First-principles data

Calculations on a Fe_Ga-As_N pair in GaN (gallium(III) nitride) (charge +2, spin 5/2, about Cs symmetry, nucleus: Ga with 4 N at 1.91 to 1.98 Å, 2.78 Å from the atom with the most spin) with HSE06 (remark: a state with opposed spins is lower; not HSE06's ground state; the sign means little, as η is near 1) yield a quadrupole coupling eQVzz/h of ⁶⁹Ga of -18.6 MHz and a field-gradient asymmetry η of 0.93.